Calculated properties

With r2SCAN+U, we obtain for CoMo2Sb2O10 (C2/c) a site moments (Co) of 2.60 μB. With DFT (r2SCAN), we obtain for tetragonal Y2MgAg2 (P4/mbm) a states at the Fermi level per eV per atom of its element (Y 4d) of 1.68 and a states at the Fermi level per eV per atom of its element (Ag 4d) of 0.053. Calculations on orthorhombic CrCoIr2 (Pmm2) with DFT (r2SCAN) yield a states at the Fermi level of 0.73 per eV per atom. With DFT (r2SCAN), we obtain for FeCoIrGa (F-43m) a states at the Fermi level of 0.17 per eV per atom. With DFT (r2SCAN), we obtain for Sc4GePSe2 (P2/m) a mean Bader basin volume (Sc) of 11.2 Å³, a mean Bader basin volume (Ge) of 29.6 Å³, a mean Bader basin volume (P) of 28.3 Å³ and a mean Bader basin volume (Se) of 29.6 Å³. Calculations on Hf3PSe3 (I4132) with DFT (r2SCAN) yield an electrons per atom (filled shells, Hf 5d) of 3.0, an electrons per atom (filled shells, P 3p) of 3.7, a band centre from the valence band top (filled shells, P 3p) of -4.93 eV, an electrons per atom (filled shells, Se 4p) of 4.5 and a band centre from the valence band top (filled shells, Se 4p) of -3.95 eV. Calculations on V6PdGe (Pm-3) with DFT (r2SCAN) yield an electrons per atom (filled shells, V 3d) of 4.0, a band centre from the Fermi level (filled shells, V 3d) of -1.65 eV, an electrons per atom (filled shells, Pd 4d) of 9.1, a band centre from the Fermi level (filled shells, Pd 4d) of -4.46 eV, an electrons per atom (filled shells, Ge 4s) of 1.4 and a band centre from the Fermi level (filled shells, Ge 4s) of -9.80 eV. With DFT (r2SCAN), we obtain for orthorhombic ZrMn2GeC (Cmcm) a largest spin moment within a sphere of 2.38 μB and a best other order less best altermagnet of -170 meV per magnetic atom. Calculations on tetragonal Zr5Mn4Cu (P4/mmm) with DFT (r2SCAN) yield an elastic constant (C11) of 143 GPa, an elastic constant (C12) of 47.0 GPa, an elastic constant (C13) of 74.1 GPa, an elastic constant (C33) of 115 GPa, an elastic constant (C44) of 59.3 GPa and an elastic constant (C66) of 33.5 GPa. Calculations on orthorhombic KCuZrS3 (Cmcm) with DFT (r2SCAN) yield an electron effective mass of 0.90 electron masses. With DFT (r2SCAN), we obtain for orthorhombic ZrTiW (Imma) a unscreened plasma energy of free electrons of 3.52 eV, a least unscreened plasma energy over polarisations of 3.10 eV, a lowest plasmon of 10.26 eV, a sunlight absorbed by an opaque piece of 38 %, a daylight through a 10 nm film of 14 % and a width of hyperbolic range of 0.00 eV. Calculations on Li2CuW2O8 (P-1) with r2SCAN+U yield an electrons per atom (filled shells, Cu 3d) of 9.1, a band centre from the valence band top (filled shells, Cu 3d) of -3.16 eV, an electrons per atom (filled shells, W 5d) of 3.0, a band centre from the valence band top (filled shells, W 5d) of -4.22 eV, an electrons per atom (filled shells, O 2p) of 4.9 and a band centre from the valence band top (filled shells, O 2p) of -2.59 eV.